Computed values

- polar orthorhombic (Pca21) Hf0.5Zr0.5O2 with Ce on 6.25% of the cation sites, clamped to the polar phase's (001) plane at +1% biaxial strain, in its own lowest orientation, one quasi-random Hf15Zr15Ce2O64 cell: r²SCAN+rVV10 (remark: not checked against measurements) energy referenced to the polar Pca21 film -4.5 meV per formula unit